Calculations on the (11-20) facet of ordered Cd0.5Zn0.5Se0.25Te0.75 (R3m) (8.9 Å thick film) with DFT (PBE) yield a surface formation energy of 0.21 J m-2.

Calculations on the (11-20) facet of BaAgAs (P63/mmc) (4.5 Å thick film) with r2SCAN meta-GGA yield a surface formation energy of 0.73 J m-2.